Computed values

Within HISS, the (1 0 1) surface plane of tetragonal Cr2CoB2 in P4/mbm (6.5 Å film) is found to have a magnetic moment of 1.4 μB per atom.
Within PBEsol, the (1 0 0) surface plane of tetragonal Ti2NiZn5 in I4/mmm (3.8 Å film) is found to have a magnetic moment of 0.3 μB per atom.
A (100)-oriented film of FeSb2O6 (about 9 Å thick) was studied in HISS, where its magnetic moment equals 0.4 μB per atom.
Within r²SCAN, cubic CsRb2CrF6 in Fm-3m is found to have a magnetic moment of 0.3 μB per atom.